First-principles data

When Ge(OEt)4 adsorbed on bare Cu(111) (molecularly adsorbed at 0.67 per nm²) is calculated with r²SCAN+rVV10 (remark: at best metastable, as a reacted form is lower in r2SCAN+rVV10), the shortest O(adsorbate)-Cu(surface) bond length is 2.25 angstrom, the maximum change in C–O bond length upon adsorption is 0.025 angstrom and the maximum change in Ge–O bond length upon adsorption is 0.022 angstrom.